First-principles data

formula; space group; method; remark; result
rubidium tantalum manganese fluoride Rb2TaMnF6; Fm-3m; HSE06; -; calculated energy gap 0.9 eV
SnF3; Fm-3m; PBEsol; without LO-TO splitting; highest optical phonon frequency at Γ 534 cm⁻¹